Simulation summary

Ga_i near the a-HfO2/a-InGaZn4O7 interface, 6.8 Å into the amorphous InGaZn4O7 from interface 1, bonded to 5 O at charge +3
functional: HISS
remark: one site in one model; shallow levels aren't counted; includes a wider rearrangement of the stack; the defect moves or rebonds away from this site
stable charge across the gap of amorphous InGaZn4O7: 3 e

Al on Zn's site near the interface of amorphous Al2O3 on amorphous InGaZn4O7, 1.5 Å into the amorphous InGaZn4O7 from interface 2, at a site bonded to 4 O
functional: DFT-r2SCAN
remark: one site in one model; shallow levels aren't counted
stable charge across the gap of amorphous InGaZn4O7: 1 e